First-principles data

According to HSE06 on r²SCAN geometries, a Ga atom (bonded to 4 O at 1.82 to 1.87 Å) in In-Ga-Zn oxide (amorphous, 1:1:2 metal atomic ratio) (pristine, quenched model 8) (remark: such values missed their lab check; a learned potential made the glass) has a ⁷¹Ga quadrupolar coupling constant C_Q of -14.5 MHz.
According to r²SCAN+rVV10, H-terminated 4H-SiC(000-1) (one H per top C atom) after adsorption of 2.0 HCl per nm² (simulation cell with a 0.98 nm² cross-section parallel to the surface) (remark: a rebuilt layer, which a real surface needn't reach; from a provisional projection; on the hexagonally stacked one of this polytype's two terraces) has an initial-state average ICOHP of the back bonds to C left unbroken, for surface Si that gains 1 added Cl neighbours of -7.27 eV and a mean ICOHP of the intact Si–C back bonds after modification, for surface Si bonded to 1 added Cl of -7.27 eV.
According to r²SCAN+rVV10//rev-vdW-DF2, the reaction SiH3CH3* → CH3* + SiH3* on Si-terminated MnP-type RhSi(011) (axes b < a < c) precovered with 8.8 Cl per nm² (1.58 nm² cell) (remark: not checked against measurements; a pose with a barely broken bond is lower; an adsorbed state may be short-lived) has a ΔE_rxn (species adsorbed separately) of -0.59 eV.
At the r²SCAN-D4/SMD//B3LYP-D4 with 12 explicit outer waters level, the aqueous-phase deprotonation step [TiO(C2H3O2)2(H2O)2] → [Ti(C2H3O2)2(OH)3]⁻ + H⁺ (ligand, in any protonation state: acetate) (remark: the same calculation in ωB97M-V/SMD missed its lab check; the method's mean absolute error on like measurements is 2.6 log units) shows a negative base-10 logarithm of the acid dissociation constant at 25 °C of 2.7.
According to r²SCAN+rVV10//rev-vdW-DF2, Ru(dmbd)(CO)3 adsorbed on Al/Ru-terminated RuAl(110) (dmbd: 2,3-dimethylbutadiene) (remark: the same calculation in rev-vdW-DF2 missed its lab check on binding energies; some starts fell apart, so it may be short-lived; the slab's lower magnetic state isn't used) has a harmonic-oscillator adsorption free energy at 10 Pa, 200 °C of -2.04 eV, a harmonic-oscillator adsorption free energy at 10 Pa, 300 °C of -1.70 eV and a harmonic-oscillator adsorption free energy at 10 Pa, 400 °C of -1.37 eV.
According to rev-vdW-DF2, an ordered monolayer of the alkyne C6H10 (R-C≡CH → RCC* + ½ H2, R = butyl) on bare Au(111) (remark: not checked against measurements; without the herringbone reconstruction; a small difference, which magnifies errors) has a differential reaction energy per molecule from 3.92 to 4.58 molecules/nm² (negative = favorable) of 0.2 eV and a differential reaction energy per molecule from 4.58 to 5.49 molecules/nm² (negative = favorable) of 0.2 eV.
According to r²SCAN+rVV10, a Cl atom (in Cl3Zr; bonded to Zr) of the adsorbed product of the step ZrCl4 → ZrCl3* + Cl* on bare monoclinic HfO2(-111) (coverage 0.76 per nm²) (remark: the product may have lower forms) has a bond distance R(Cl–Zr) of 2.36 Å and a vertical offset Δz from the highest non-H atom of the pre-adsorption surface of 3.3 Å.
At the r2SCAN level, the Ca_Ga–Fe_Ga pair in wurtzite gallium(III) nitride (P63mc) (most favourable atomic arrangement for each defect charge) (remark: not checked against measurements) shows a (0/-) defect level above the top of the valence band of 0.74 eV, a shift per unit pressure of the (0/-1) defect level measured from the valence band edge, ET − EV of 10 meV/GPa and a pressure coefficient of the (0/-1) transition level relative to the conduction band, as depth below the CBM of 26 meV/GPa.
At the BEEF-vdW on rescaled rev-vdW-DF2 geometries level, inward oxygen diffusion at WSi2(112) (tetragonal phase, Si-terminated) (initial state: most stable surface site, final state: most stable subsurface site down to 2.15 Å, moving atom: the most weakly adsorbed of 4 O per cell (4.8 nm⁻²), others remain adsorbed) (remark: not checked against measurements; a lower route may have been missed; the saddle leads to a state with another adatom moved; not the effective barrier, as the route passes a lower minimum that would trap the atom) shows a transition-state energy relative to the initial state, excluding zero-point energy of 2.77 eV.
At the RPBE//r²SCAN+rVV10 level, the etch step SOCl2(g) → Cl (on 2 Zn) + SOCl (on 1 O and 1 Zn), with the surface's Zn-O formed, and Zn-O parted (SOCl2 breaking its S-Cl bond) on clean w-ZnO(10-10) (computational cell spanning 1.34 nm² in the surface plane) (remark: not checked against measurements) shows a pre-reaction adsorption energy (negative = favorable) of 0.14 eV.
According to HSE06+D3(BJ), V_O near the interface of amorphous Al2O3 deposited on monolayer WSe2 (site in the amorphous Al2O3 film, 4.3 Å off interface 2, CN = 3 (Al)) (remark: one site in one model; one charge is only metastable; includes a wider rearrangement of the stack; the defect moves or rebonds away from this site; not converged with the cell's size; a lower structure may be missing; this method missed its lab check; includes rebonding) has an unrelaxed +1 → +2 transition level above the valence band of monolayer WSe2 of -0.33 eV, an ionic relaxation energy in charge state +2 after a vertical transition from charge state +1 of 3.32 eV and an offset ΔQ of the potential energy minima in the configuration coordinate diagram, +2/+1 of 7.9 amu^½ Å.
According to PBEsol on r²SCAN geometries, Cd_N in cubic hafnium mononitride (Fm-3m) (remark: not checked against measurements) has a solution energy of Cd relative to bulk Cd and N2 of 10.30 eV.